{"formula": "Tl3In3Se2S4", "sg": "R-3m", "xc": "r2SCAN meta-GGA", "formation enthalpy [eV atom⁻¹]": -0.68}
{"formula": "orthorhombic Pb(OH)2", "sg": "Pna2_1", "xc": "HSE06 hybrid DFT", "calculated minimum direct band gap [eV]": 4.77}
{"formula": "Ni3CdB", "sg": "Pm-3m", "xc": "r2SCAN meta-GGA", "shear modulus G [GPa]": 52, "Young's modulus [GPa]": 142}
{"formula": "cubic KMoSe2 (potassium molybdenum selenide)", "sg": "Fd-3m", "xc": "DFT (PBE)", "atomic volume [Å3/atom]": 24.7}
{"formula": "trigonal NaNiGaF6 (sodium nickel gallium fluoride)", "sg": "P312", "xc": "r2SCAN+U", "atomic volume [Å3/atom]": 12.4}
{"formula": "MoFeB", "sg": "Pnma", "case": "no spin", "xc": "DFT (PBE)", "shear modulus G [GPa]": 141, "Young's modulus [GPa]": 368}
{"formula": "Mn8Co3Ni3Pt2", "sg": "Pm-3m", "xc": "r2SCAN meta-GGA", "crystal density [g/cc]": 9.50, "E_coh per atom [eV atom⁻¹]": 4.44, "electronic DOS g(EF) [per eV per atom]": 0.168}
{"formula": "triclinic K2Cr3F9 (potassium chromium fluoride)", "sg": "P1", "xc": "r2SCAN+U", "formation enthalpy [eV atom⁻¹]": -2.93}
{"formula": "orthorhombic SrTaO2N", "sg": "Pmc2_1", "xc": "r2SCANh", "formation enthalpy [eV atom⁻¹]": -2.69}
{"formula": "monoclinic ordered Hf0.5Ti0.5Se3", "sg": "Pm", "xc": "r2SCAN+rVV10", "crystal density [g/cc]": 6.40, "decomposition energy ΔEd (compound minus competing phases) [meV per atom]": 14, "E_coh per atom [eV atom⁻¹]": 4.54}
{"formula": "monoclinic Ag2CuMnO4 (silver copper manganese oxide)", "sg": "C2/m", "xc": "DFT (PBE)", "atomic volume [Å3/atom]": 12.5}
{"formula": "rhombohedral Tl2HgZnF6 (thallium mercury zinc fluoride)", "sg": "R-3", "case": "gap: HSE06, wavelength: 589, thickness: 500", "xc": "r2SCAN meta-GGA", "calculated Kane energy parameter of the lowest vertical band-to-band transition [eV]": 0.00}